DFT results

At the r²SCAN level, MgPb4S5 (Immm, No. 71) shows a formation energy of -0.8 eV per atom.